First-principles data

Ba-W co-doped Pbcn HfO<sub>2</sub> (3.12 cat.% Ba, 3.12 cat.% W), relaxed lattice parameters and positions (zero stress), one Hf<sub>30</sub>BaWO<sub>64</sub> SQS, no configurational averaging; GGA-PBEsol (remark: not checked against measurements); energy above the polar orthorhombic phase (Pca2_1) 28.6 meV per formula unit
fragmentation SiI<sub>2</sub>OCH<sub>3</sub>(a) → CH<sub>3</sub>O(a) + SiI<sub>2</sub>(a) on (210)-oriented HfSi with silicon termination (axis convention b < c < a); rev-vdW-DF2 (remark: not checked against measurements); ΔE<sub>r</sub> (each adsorbed species calculated separately) -0.10 eV
GaN(0001) (0.75 ML OH and 0.25 ML H<sub>2</sub>O filling the Ga top sites) + 5.7 HCl adsorbed per nm², removal of one surface atom as GaCl3(g), in-plane supercell area: 1.05 nm2; r²SCAN+rVV10 (remark: not checked against measurements; a rebuilt layer, which a real surface needn't reach; an upper bound; the polar slab has an unscreened field; the starting surface has a lower form); energy required for removal at the least strongly held site found, any ligands being taken from the surface 3.94 eV
4H-SiC, F-Ti pair (F<sub>i</sub>–Ti<sub>Si</sub>), 4H polytype, charge 0, spin 1/2, on the quasi-cubic site of Si, about Cs symmetry, nucleus: Si with 4 C at 1.81 to 1.96 Å and 1 Ti at 2.58 Å, 2.58 Å from the atom with the most spin; HSE06 (remark: this charge is never the stable one; rough, as it's sensitive to the k-mesh; the isotropic part lacks core polarization); smallest-magnitude principal value of the ²⁹Si hyperfine tensor -0.07 MHz; ²⁹Si A-tensor principal component of second-largest magnitude -0.70 MHz; silicon-29 hyperfine interaction along the principal axis of strongest coupling -3.12 MHz